Computed values

HSE06 with spin-orbit coupling where it matters, at 300 K run on MgAl2As2Te [Cmc21, orthorhombic], carriers: holes finished: m*_DOS,h (HSE06) = 0.58 m_0
HSE06 with spin-orbit coupling where it matters, at 300 K run on Ag4Zn7Al4GeTe16 [P-4, tetragonal], carriers: holes finished: m*_DOS,h (HSE06) = 0.79 m_0
HSE06 with spin-orbit coupling where it matters, at 300 K run on AgAl3P2S2 [Pmc21, orthorhombic] finished: m*_DOS,h (HSE06) = 1.50 m_0
HSE06 with spin-orbit coupling where it matters, at 300 K run on MgBe2SeS2 [Imm2, orthorhombic] finished: m*_DOS,h (HSE06) = 2.02 m_0
HSE06 with spin-orbit coupling where it matters, at 300 K run on Cu2CdSnSe2S2 [C2, monoclinic] finished: m*_DOS,h (HSE06) = 1.03 m_0
HSE06 with spin-orbit coupling where it matters, at 300 K run on chalcopyrite CuAlTe2 finished: m*_DOS,h (HSE06) = 0.52 m_0
HSE06 with spin-orbit coupling where it matters, at 300 K run on Mg4As2Te [I-4m2] finished: m*_DOS,h (HSE06) = 0.75 m_0
HSE06 with spin-orbit coupling where it matters, at 300 K run on TlInS2 [C2/c], carriers: holes finished: m*_DOS,h (HSE06) = 0.47 m_0
HSE06 with spin-orbit coupling where it matters, at 300 K run on InAlP2 [Pmn21] finished: m*_DOS,h (HSE06) = 1.16 m_0
HSE06 with spin-orbit coupling where it matters, at 300 K run on InAl2As3 [Cmc21, orthorhombic], carriers: holes finished: m*_DOS,h (HSE06) = 0.49 m_0
HSE06 with spin-orbit coupling where it matters, at 300 K run on cubic Zn3N2 finished: m*_DOS,h (HSE06) = 2.18 m_0
HSE06 with spin-orbit coupling where it matters, at 300 K run on ZnBeS2 [Pmn21] finished: m*_DOS,h (HSE06) = 1.84 m_0